Within ωB97M-V//ωB97X-D3(BJ), the gas-phase protolysis GeCl4 + HBr → GeBrCl3 + HCl is found to have a κ_Eckart (highest TS, 100 °C) of 1.2, a κ_Eckart (highest TS, 200 °C) of 1.1, a κ_Eckart (highest TS, 300 °C) of 1.1 and a κ_Eckart (highest TS, 400 °C) of 1.
H_i defect in amorphous In-Ga-Zn oxide, cation ratio In:Ga:Zn = 1:1:4 (156-atom model no. 1) was studied in HISS + transition-state theory with r2SCAN prefactors (remark: a learned potential made the glass; the activation energy is too high, to judge by measurements), where its log10 of the defect diffusion coefficient in cm²/s for charge state +1 at 100 °C equals -17.3.
Within ωB97M-V//ωB97X-D3(BJ), the gas-phase proton-transfer reaction AlFI2 + HI → AlI3 + HF is found to have a κ_Eckart (highest TS, 100 °C) of 1, a κ_Eckart (highest TS, 200 °C) of 1, a κ_Eckart (highest TS, 300 °C) of 1 and a κ_Eckart (highest TS, 400 °C) of 1.
Within rev-vdW-DF2, the band of the C-H stretch of CH3 bonded to two Ru (the higher in wavenumber of 2 such; one mode per cell) at the reacting site after the step AlMe3 → AlMe2* + Me* on bare Ru(0001) (1.0 nm² cell) (remark: the product may have lower forms) is found to have a bond length averaged over the stretching bonds of 1.106 Å.
the cleavage of the Si–N bond of the silicon nitride cluster model Si(OH)3-NHSiH3 by HF in aqueous solution (1 M etchant, 6 more waters treated explicitly, associative channel) was studied in B3LYP-D4/C-PCM (remark: this method missed its lab check; ωB97M-V's Si-N barriers are far below those from measured etch rates), where its Gibbs free energy increase at 25 °C between the two points that define the ωB97M-V barrier equals 52.2 kJ/mol.
Within r²SCAN, cleavage on the (11-20) plane of Ni2Al3 (space group P-3m1) (D513 structure, cut between atomic planes 2.00 Å apart, with Ni and Al outermost on both sides) is found to have a dangling-bond density of the as-cut surface of 47.5 per nm² and a longitudinal elastic constant normal to the plane of 273 GPa.
wurtzite GaN with Be on 25% of the cation sites and Ge on 25% of the cation sites (stress-free, one quasi-random Ga24Be12Ge12N48 cell, single domain) was studied in r²SCAN (remark: the same calculation in r2SCAN+rVV10 missed its lab check), where its piezoelectric strain constant d33 equals 1.4 pm/V, its piezoelectric strain constant d31 equals -0.7 pm/V, its piezoelectric strain constant d15 equals -1.3 pm/V and its piezoelectric strain coefficient d33,f of a laterally clamped film, along c equals 1.11 pm/V.
Within ωB97M-V/SMD//B3LYP-D4, the aqueous cleavage of the Mo-O bond of MoO2(OH)-OMoO2OH (a cluster model of MoO3) by acetic acid (3 further explicit waters, etchant at 1 mol/L, a path on which the metal first binds the new group) (remark: this method missed its lab check; includes the metal's uptake of water; the metal may hold too few waters; forms with a further bridge, which can be much lower, were left out) is found to have a Gibbs free energy of association of the separated reactants into the reactant complex at 25 °C of -3.3 kJ/mol, a Gibbs energy of the Mo–O bond-forming transition state (TS2) at 25 °C measured from the reactants at infinite separation of 14.5 kJ/mol and a second-intermediate free energy referenced to the free reactants (bond not yet broken, entering group other than water bonded to the metal, 25 °C) of -5.2 kJ/mol.
Within HSE06, substitutional N on an O site near the amorphous HfO2/amorphous InGa3Zn2O8 interface (0.6 Å deep in the a-InGa3Zn2O8 layer measured from interface 1, bonded to 1 Ga, 1 Hf and 1 Zn) (remark: one site in one model) is found to have a total spin magnetization in charge state +3 of 0.00 μ_B, a nearest-neighbor distance of the N atom, to O, charge state +3 of 1.416 Å and a net atomic charge on the N atom from IAO population analysis, charge state +3 of -0.23 e.
AlClF(ads) → AlF(ads) + Cl(ads) on RuAl(110) with mixed Al/Ru termination was studied in RPBE//rev-vdW-DF2, where its activation energy (Ea) relative to the adsorbed reactant state equals 0.20 eV.
The etch step (*O)3SiF + HF(g) + HF(g) → (*O)2SiF2 + *OH + HF(g) (HF breaking the Si-O back bond, with a second HF as the proton's relay; once the site has reacted with 1 HF) on bare α-quartz SiO2(0001), closed by siloxane bridges (1.44 nm² cell) was studied in r2SCAN+rVV10 (remark: this method missed its lab check on barriers; a better way to the gas may need less), where its overall barrier height (greatest energy of any state above any preceding one, desorption steps included) equals 0.90 eV.
Within PBE0-D3(BJ) on r2SCAN+rVV10 geometries, one triplet O2 molecule in amorphous TiSi2O6 (at one cell's lowest site, centred 2.61 Å from the nearest atom of the undisturbed glass, closest contact O to Ti 2.57 Å) (remark: not checked against measurements; a learned potential made the glass; the search can miss sites where the gas takes an electron or reacts) is found to have an insertion energy (from the gas phase, negative when bound) of -0.04 eV.